Computed values

Sr₄SnTe₅ (I4/mmm), +1.5% uniaxial strain parallel to [001]
functional: DFT (r2SCAN)
remark: without LO-TO splitting
top zone-centre optical mode: 133 cm⁻¹

BaAg₃In (I4mm)
functional: hybrid DFT (HSE06)
remark: without LO-TO splitting
top zone-centre optical mode: 148 cm⁻¹

TlFeB₂O₆ (R3̄), in the InFeB₂O₆ lattice
functional: DFT (r2SCAN)
remark: without LO-TO splitting
top zone-centre optical mode: 1260 cm⁻¹

AuCuIn₂O₄ (P6̄m2), external pressure of 4 GPa
functional: PBEsol+D3(BJ)
remark: without LO-TO splitting
top zone-centre optical mode: 732 cm⁻¹